DFT results

Task: estimate the PBEsol+D3 result for SbPO4 in No. 63 (remark: doubtful).
Answer: hole mass (harmonic mean over directions) 0.605 m_e